With r²SCAN+U, we obtain for LaNiNpO6 (P-31c) a mean Bader basin volume (La) of 19.4 Å³, a mean Bader basin volume (Ni) of 8.8 Å³, a mean Bader basin volume (Np) of 13.0 Å³ and a mean Bader basin volume (O) of 14.6 Å³.